First-principles data

* MgAlSbTe [R3m], temperature: 300: Boltzmann equation in PET-MAD, on a structure that the potential relaxed and DFT didn't fractional contribution of the wave-like channel to κ$_{ph}$ at T = 300 K from the BTE using a machine-learning potential (MLP) 0.23 %, four-phonon scattering fraction for heat-carrying phonons at 300 K (BTE, MLIP) 19.6 %, thermal-conductivity-weighted median phonon mean free path at 300 K from the BTE with a machine-learning interatomic potential 112.5 nm, κ$_{L}$ along a at 300 K (MLIP, BTE) 21.11 W m-1 K-1, lattice thermal conductivity along the b axis at 300 K from the Boltzmann transport equation with a machine-learning potential 21.11 W m-1 K-1, lattice thermal conductivity along the c axis at 300 K (BTE, MLIP) 14.66 W m-1 K-1
* La3BiThO4Te [P4/nmm], temperature: 300: Boltzmann equation in PET-MAD, on a structure that the potential relaxed and DFT didn't fractional contribution of the wave-like channel to κ$_{ph}$ at T = 300 K from the BTE using a machine-learning potential (MLP) 2.90 %, four-phonon scattering fraction for heat-carrying phonons at 300 K (BTE, MLIP) 9.7 %, thermal-conductivity-weighted median phonon mean free path at 300 K from the BTE with a machine-learning interatomic potential 29.3 nm, κ$_{L}$ along a at 300 K (MLIP, BTE) 9.60 W m-1 K-1, lattice thermal conductivity along the b axis at 300 K from the Boltzmann transport equation with a machine-learning potential 9.60 W m-1 K-1, lattice thermal conductivity along the c axis at 300 K (BTE, MLIP) 1.93 W m-1 K-1
* Li$_{3}$Nb$_{3}$MoRu$_{4}$Ge$_{4}$ [R3m], temperature: 300: Boltzmann equation in PET-MAD, on a structure that the potential relaxed and DFT didn't fractional contribution of the wave-like channel to κ$_{ph}$ at T = 300 K from the BTE using a machine-learning potential (MLP) 1.54 %, four-phonon scattering fraction for heat-carrying phonons at 300 K (BTE, MLIP) 4.7 %, thermal-conductivity-weighted median phonon mean free path at 300 K from the BTE with a machine-learning interatomic potential 44.0 nm, κ$_{L}$ along a at 300 K (MLIP, BTE) 17.26 W m-1 K-1, lattice thermal conductivity along the b axis at 300 K from the Boltzmann transport equation with a machine-learning potential 17.26 W m-1 K-1, lattice thermal conductivity along the c axis at 300 K (BTE, MLIP) 12.67 W m-1 K-1
* CdInPTe [R3m], temperature: 300: Boltzmann equation in PET-MAD, on a structure that the potential relaxed and DFT didn't fractional contribution of the wave-like channel to κ$_{ph}$ at T = 300 K from the BTE using a machine-learning potential (MLP) 0.68 %, four-phonon scattering fraction for heat-carrying phonons at 300 K (BTE, MLIP) 21.5 %, thermal-conductivity-weighted median phonon mean free path at 300 K from the BTE with a machine-learning interatomic potential 79.2 nm, κ$_{L}$ along a at 300 K (MLIP, BTE) 8.89 W m-1 K-1, lattice thermal conductivity along the b axis at 300 K from the Boltzmann transport equation with a machine-learning potential 8.89 W m-1 K-1, lattice thermal conductivity along the c axis at 300 K (BTE, MLIP) 6.87 W m-1 K-1
* Cu$_{6}$TaNbTe$_{8}$ [F$\bar{4}$3m], temperature: 300: Boltzmann equation in PET-MAD, on a structure that the potential relaxed and DFT didn't fractional contribution of the wave-like channel to κ$_{ph}$ at T = 300 K from the BTE using a machine-learning potential (MLP) 1.57 %, four-phonon scattering fraction for heat-carrying phonons at 300 K (BTE, MLIP) 12.9 %, thermal-conductivity-weighted median phonon mean free path at 300 K from the BTE with a machine-learning interatomic potential 118.3 nm, κ$_{L}$ along a at 300 K (MLIP, BTE) 5.40 W m-1 K-1, lattice thermal conductivity along the b axis at 300 K from the Boltzmann transport equation with a machine-learning potential 5.40 W m-1 K-1, lattice thermal conductivity along the c axis at 300 K (BTE, MLIP) 5.40 W m-1 K-1
* calcium polonide [P6$_{3}$/mmc], temperature: 300: Boltzmann equation in PET-MAD, on a structure that the potential relaxed and DFT didn't fractional contribution of the wave-like channel to κ$_{ph}$ at T = 300 K from the BTE using a machine-learning potential (MLP) 3.86 %, four-phonon scattering fraction for heat-carrying phonons at 300 K (BTE, MLIP) 8.6 %, thermal-conductivity-weighted median phonon mean free path at 300 K from the BTE with a machine-learning interatomic potential 45.6 nm, κ$_{L}$ along a at 300 K (MLIP, BTE) 3.43 W m-1 K-1, lattice thermal conductivity along the b axis at 300 K from the Boltzmann transport equation with a machine-learning potential 3.43 W m-1 K-1, lattice thermal conductivity along the c axis at 300 K (BTE, MLIP) 3.51 W m-1 K-1
* K2LiAsO4 [Pbca], temperature: 300: Boltzmann equation in PET-MAD, on a structure that the potential relaxed and DFT didn't fractional contribution of the wave-like channel to κ$_{ph}$ at T = 300 K from the BTE using a machine-learning potential (MLP) 52.00 %, four-phonon scattering fraction for heat-carrying phonons at 300 K (BTE, MLIP) 14.0 %, thermal-conductivity-weighted median phonon mean free path at 300 K from the BTE with a machine-learning interatomic potential 5.4 nm, κ$_{L}$ along a at 300 K (MLIP, BTE) 0.97 W m-1 K-1, lattice thermal conductivity along the b axis at 300 K from the Boltzmann transport equation with a machine-learning potential 0.62 W m-1 K-1, lattice thermal conductivity along the c axis at 300 K (BTE, MLIP) 0.74 W m-1 K-1
* LaZnAsO [R$\bar{3}$m], temperature: 300: Boltzmann equation in PET-MAD, on a structure that the potential relaxed and DFT didn't fractional contribution of the wave-like channel to κ$_{ph}$ at T = 300 K from the BTE using a machine-learning potential (MLP) 2.14 %, four-phonon scattering fraction for heat-carrying phonons at 300 K (BTE, MLIP) 5.7 %, thermal-conductivity-weighted median phonon mean free path at 300 K from the BTE with a machine-learning interatomic potential 53.5 nm, κ$_{L}$ along a at 300 K (MLIP, BTE) 7.09 W m-1 K-1, lattice thermal conductivity along the b axis at 300 K from the Boltzmann transport equation with a machine-learning potential 7.09 W m-1 K-1, lattice thermal conductivity along the c axis at 300 K (BTE, MLIP) 3.91 W m-1 K-1